First-principles data

We ran r2SCAN on the (11-20) surface of In4NP3 [P3m1] (10.0 Å film) and found that its surface energy is 0.47 J/m².
When the (311) surface of RhCo3 [Pm-3m] (6.5 Å film) is calculated with BLYP (remark: doubtful: it includes the strain energy of another functional's geometry), the surface energy is 1.55 J/m².
When the (100) surface of YRh2B2C [I4/mmm] (9.4 Å film) is calculated with HSEsol (remark: doubtful: it includes the strain energy of another functional's geometry), the surface energy is 2.18 J/m².
When the (010) face of orthorhombic Bi1 I1 Se1 [Pnma] (8.5 Å slab) is calculated with PET-MAD-S 1.6 (machine-learned potential), the surface energy is 0.26 J/m².